Simulation summary

crystal, case, method, remark, result
pristine W(110), "reaction C8H10N* + H2 → PhNMe2 + H* at a full inhibitor layer of N,N-dimethylaniline (bound by PhNMe2 → C8H10N* + ½ H2; 2.0 per nm²), cell footprint 1.48 nm², gas pressure set to 10 Pa", transition-state theory on r2SCAN+rVV10, this method missed its lab check on layers' densities and losses, Arrhenius activation energy of the reaction from the adsorbed state at 250 °C 0.30 eV; log10 of the first-order pre-exponential factor for reaction of the adsorbed species in s⁻¹ at 250 °C 9.9; base-10 logarithm of the unimolecular rate constant from the adsorbed state in s⁻¹ at 250 °C 7.0; log10 of the reaction probability at 250 °C -17.3
"bare cubic TaN(100), distorted", "acetylacetone (enol) adsorbed, 1.54 nm² cell", RPBE//r2SCAN+rVV10, not checked against measurements; a structure isn't fully relaxed; its electronic state is in doubt; the ideal slab's distortion is peculiar to this cell, molecular adsorption energy (negative if bound) -1.15 eV
pristine Ru(0001), "reaction [C4H9S]* + TiI4 → I* + [C4H9S]TiI3 at a full inhibitor layer of butanethiol (bound by BuSH → C4H9S* + ½ H2; 5.7 per nm²), cell footprint 1.57 nm², gas pressure set to 10 Pa", transition-state theory on optB88-vdW//r2SCAN+rVV10, "not checked against measurements; a higher saddle may lie on the way; an inhibitor lifts off the surface, over an unknown barrier; from a constrained structure, not a true saddle; includes a rearrangement of the surface; the top may be a constrained point on the way into the layer; with estimated vibrations", "base-10 logarithm of the per-site net rate in s⁻¹ at 250 °C, assuming no competing reactions -20.3; base-10 logarithm of the per-site net rate in s⁻¹ at 400 °C, assuming no competing reactions -16.1; base-10 logarithm of the per-site net rate in s⁻¹ at 550 °C, assuming no competing reactions -13.4"
bare Mo(110), "reaction [C3H4F3S]* + MoO2Cl2 → Cl* + [C3H4F3S]MoO2Cl at a full inhibitor layer of CF3C2H4SH (bound by CF3C2H4SH → C3H4SF3* + ½ H2; 5.9 per nm²), 1.54 nm² cell, gas at 10 Pa", transition-state theory on rev-vdW-DF2//r2SCAN+rVV10, "not checked against measurements; from a constrained structure, not a true saddle; its electronic state is in doubt; the top may be a constrained point on the way into the layer; with estimated vibrations", base-10 logarithm of the unimolecular rate constant from the adsorbed state in s⁻¹ at 400 °C -16.3